Computed values

* Nb2Ir2GaSb in I-42d, at 600 K: r²SCAN phonon frequency at which cumulative κ_lat reaches 50% of the total 66 cm-1, phonon frequency at which cumulative κ_lat reaches 90% of the total 143 cm-1